formula & case & functional & remark & net reaction energy per atom removed [eV] \\
\hline
fluorinated α-Al2O3 (0001) surface with an F coverage of 15.3 nm⁻² & reaction Al* + 3 F* + 2 HI(g) → Al vacancy + AlFI2(g) + 2 HF(g) at a top Al atom (originally bonded to 3 O and 3 F), A = 1.37 nm² per surface cell & HSE06-D3(BJ)//r2SCAN+rVV10 & r2SCAN+rVV10 missed its lab check on which materials etch & 5.01 \\